Task: estimate the r2SCAN+rVV10 result for PdSiSe3 (space group Pnnm, No. 58).
Answer: net spin moment 0.0 Bohr magnetons per atom

Q: What does r²SCAN give for Mn3Fe10Au3N14 (manganese iron gold nitride) (space group R-3m, No. 166)?
A: The largest atomic magnetic moment is 3.33 μB, the saturation magnetization is 0.00 T and the magnitude of the spin polarization at the Fermi level is 0.00 %.